crystal  system  theory  remark  result
otherwise adsorbate-free Si(001)-(2×1) capped by one monolayer of Ge  reaction B(C2H5)2* → BC2H5* + H* + C2H4(g) (β-hydride elimination; the group's β H atom goes to a surface Ge atom that is three or more bonds from its site) at the two atoms of one dimer (Ge-B(C2H5)2 and Ge-H), 2.36 nm² cell  RPBE//r²SCAN+rVV10  not checked against measurements; a spin crossing wasn't calculated; the saddle covers only part of the step  activation energy barrier (E_a) 1.97 eV; overall barrier height, largest energy difference between any state and a later, higher one, counting desorption 2.10 eV
otherwise H-covered 2×1 surface of 3C-SiC(001)  reaction CH3Cl(g) → CH3* + Cl* (dissociative adsorption) at the two atoms of one dimer (bare Si and bare Si), 1.52 nm² cell  HSE06-D3(BJ)//r²SCAN+rVV10  r2SCAN+rVV10 missed its lab check on barriers  ΔE‡ (from the adsorbed state) 0.65 eV; ΔE‡ measured from the infinitely separated reactants -0.20 eV; energy barrier of the reverse step 4.60 eV
Si(100)-(2×1) surface with every surface dimer terminated by one H per atom  etch step (*Si)SiCl3 + Cl(g) → *Si• + SiCl4(g) (Cl• breaking the last Si-Si back bond; once the site has reacted with 2 HCl), 1.18 nm² cell  rev-vdW-DF2//r²SCAN+rVV10  r2SCAN+rVV10 missed its lab check on barriers; a barrierless path may exist; semilocal DFT tends to lower or remove radicals' barriers; the path was followed in a higher electronic state  barrier height measured from the adsorbed state 0.17 eV; backward barrier from the adsorbed product state 2.26 eV
hydroxylated m-HfO₂(001) (7.6 bridging OH nm⁻²)  reaction O-H* + O-AlMe(OiPr)* → (O)2Al(OiPr)* + CH4 (later ligand exchange; following O-H* + AlMe2(OiPr) → O-AlMe(OiPr)* + CH4; the grafted Al is bonded to two O and one OH of the surface), 1.06 nm² cell  HSE06-D3(BJ)//r²SCAN+rVV10  r2SCAN+rVV10 missed its lab check on barriers  reaction barrier 1.00 eV; backward activation energy from the adsorbed product complex 1.16 eV
hydroxylated (0001) slab of hexagonal La₂O₃ bearing 10.0 OH per square nanometer of surface  reaction O-H* + ZnEt2 → O-ZnEt* + C2H6 (first ligand exchange), 1.20 nm² cell  rev-vdW-DF2//r²SCAN+rVV10  r2SCAN+rVV10 missed its lab check on barriers  ΔE‡ (from the adsorbed state) 0.76 eV; ΔE‡ measured from the infinitely separated reactants -0.07 eV; backward barrier from the adsorbed products 1.63 eV; overall barrier height, largest energy difference between any state and a later, higher one, counting desorption 0.76 eV
amorphous Si3N4 with 4.3 NH2 and 4.3 NH per nm²  reaction NH2* + H2S → SH* + NH3 (surface group's replacement), 1.16 nm² cell  HSE06-D3(BJ)//r²SCAN+rVV10  not checked against measurements; a higher saddle may lie on the way; its edge-sharing tetrahedra may be unusually reactive; one patch of a glass that a learned potential made  intrinsic activation energy (adsorbed state to transition state) 0.95 eV; energy of the activated complex with the isolated reactants taken as zero 0.33 eV
InAs (111)B (clean, 2x2 reconstruction)  reaction Sb(CH3)3(g) → Sb(CH3)2* + CH3* (dissociative adsorption) at two atoms of one trimer (bare As and bare As), 1.92 nm² cell  RPBE//r²SCAN+rVV10  r2SCAN+rVV10 missed its lab check on barriers  ΔE‡ (from the adsorbed state) 2.51 eV; ΔE‡ measured from the infinitely separated reactants 2.76 eV; ΔE‡_overall, largest rise from any state to a subsequent one 2.76 eV
a-SiO₂ with an areal fluorine density of 4.1×10¹⁴ cm⁻²  ligand transfer F* + BBr3 → Br* + BFBr2, which hands Br to a top Si atom (originally bonded to 3 O and 1 F), 1.45 nm² cell  HSE06-D3(BJ)//r²SCAN+rVV10  r2SCAN+rVV10 missed its lab check on barriers; one patch of a glass that a learned potential made; the surface is metastable, as it has a lower form  barrier height measured from the adsorbed state 1.64 eV; relative energy of the transition state, with the separated reactants as zero 1.00 eV; backward barrier from the adsorbed product state 1.50 eV; maximum energy climb along the path through desorption, from any state to a later one 1.64 eV
H-passivated Ge(110)  reaction H* + H* → H2(g) (recombinative desorption) at two top atoms that face each other across a trough (Ge-H and Sn-H), 1.36 nm² cell  HSE06-D3(BJ)//r²SCAN+rVV10 with a ωB97M-V cluster correction  r2SCAN+rVV10 missed its lab check on barriers  activation energy barrier (E_a) 1.73 eV; backward barrier from the adsorbed products 0.04 eV; overall barrier height, largest energy difference between any state and a later, higher one, counting desorption 1.83 eV
diamond(100)-(2×1), with one F on each dimer atom  etch step (*C)2(*CF)CF + HF(g) → (*C)(*CF)CF2 + *CH (HF breaking the C-C back bond), 1.01 nm² cell  HSE06-D3(BJ)//r²SCAN+rVV10 with a CCSD(T) cluster correction  r2SCAN+rVV10 missed its lab check on barriers  barrier height ΔE‡ above the adsorbed pre-reaction complex 7.56 eV; transition-state energy minus the sum of the isolated reactant energies 7.50 eV; E_a (reverse) 2.55 eV; effective activation energy E_a,eff (greatest rise from any state to any later state) 7.56 eV
Ge(100)-(2×1), with one OH and one H on each dimer, and every OH on the same side of the row  reaction O-H* + Ti(NMe2)4 → O-Ti(NMe2)3* + HNMe2 (first ligand exchange), 1.28 nm² cell  RPBE//r²SCAN+rVV10  r2SCAN+rVV10 missed its lab check on barriers; a lower path may exist  ΔE‡ (from the adsorbed state) 0.12 eV; ΔE‡ measured from the infinitely separated reactants 0.57 eV; backward barrier from the adsorbed products 0.26 eV; overall barrier height, largest energy difference between any state and a later, higher one, counting desorption 0.57 eV
hydroxylated α-Al₂O₃(0001) with 15.3 bridging OH/nm²  reaction Cr(CO)6 → Cr(CO)5* + CO (neutral ligand's displacement), 1.37 nm² cell  r²SCAN+rVV10  not checked against measurements; the saddle may be that of another motion  ΔE‡ (from the adsorbed state) 1.65 eV; ΔE‡ measured from the infinitely separated reactants 1.20 eV; backward barrier from the adsorbed products 0.89 eV; overall barrier height, largest energy difference between any state and a later, higher one, counting desorption 1.65 eV
bare Ti(0001) surface  reaction ZnEt2 → ZnEt* + Et* (dissociative adsorption), 1.19 nm² cell  r²SCAN+rVV10  this method missed its lab check on barriers; may bind too weakly, as it quenches the slab's magnetism in r2SCAN+rVV10; r2SCAN+rVV10's magnetism here may be an artefact  ΔE‡ (from the adsorbed state) 0.55 eV
bare Pt(111) surface  reaction OMe* → H2C=O* + H* (ligand's decomposition on a metal; following MeOH → OMe* + H), 1.07 nm² cell  RPBE//r²SCAN+rVV10  its electronic state is in doubt  activation energy barrier (E_a) 0.04 eV; energy barrier of the reverse step 0.44 eV
otherwise H-covered GaN(0001)  reaction N2H4(g) + C2H5* → N2H3* + C2H6(g) (exchange with a surface group; the molecule's H atom bonds to the surface group's C atom, and the rest of the molecule stays on the surface) at a surface Ga atom, H on three top atoms in four, a neighbouring Ga bears H, 1.05 nm² cell  rev-vdW-DF2//r²SCAN+rVV10  not checked against measurements; the barrier may be largely the molecule's release from another site  ΔE‡ (from the adsorbed state) 1.42 eV; ΔE‡ measured from the infinitely separated reactants -0.31 eV; backward barrier from the adsorbed products 0.33 eV
β-PbF₂(111) slab  ligand transfer F* + SiHCl(CH3)2 → Cl* + SiHF(CH3)2, which hands Cl to a top Pb atom (originally bonded to 7 F), 1.35 nm² cell  HSE06-D3(BJ)//r²SCAN+rVV10  r2SCAN+rVV10 missed its lab check on barriers  barrier height measured from the adsorbed state 0.40 eV; relative energy of the transition state, with the separated reactants as zero -0.14 eV